DFT results

SevenNet-l3i5 (machine-learned potential) gives Co2NbSi2 (I4/mmm) (under biaxial strain of +1.6% in the (100) plane) an E_strain of 3.585 meV/atom and a mean biaxial stress (tension positive) of 2.767 GPa. MS-B86bl gives HfTaW2Si2 (Fmm2) an enthalpy of formation of -0.33 eV per atom. DFT (PBEsol) predicts that CdHgSTe (R3m) has an enthalpy of formation of -0.31 eV per atom. r2SCAN meta-GGA predicts that MnFe2Ni (I4/mmm) (+2% biaxial strain in the (001) plane, other dimensions held) (remark: doubtful: it relaxed to a cell whose proportions differ from the given one's by over 8%) has a lowest optical phonon frequency at Γ (imaginary shown as negative) of 164.8 cm-1. DFT-LDA gives TiO2 (R3m) (with the lattice vectors of MoO2) a lowest optical phonon frequency at Γ (imaginary shown as negative) of -254.9 cm-1. HSEsol predicts that In2AlSb3 (Cmc21) has a calculated band gap Eg of 0.80 eV. HSE06 hybrid DFT predicts that SrCaGa2 (Amm2) (remark: doubtful: it includes the strain energy of another functional's geometry) has an enthalpy of formation of -0.42 eV per atom. HSE06 hybrid DFT gives Cd2SSe (P-4m2) (under biaxial strain of +3% in the (110) plane) a calculated band gap Eg of 1.57 eV.